Computed values

Formula & Space group & Method & Remark & Energy of mixing from In3GaSe4 and In3AlSe4 in the P3m1 structure [meV/atom] \\
\hline
indium aluminum gallium selenide In$_{9}$AlGa$_{2}$Se$_{12}$ & P31m & rev-vdW-DF2 & doubtful: it includes the strain energy of another functional's geometry & -1.382 \\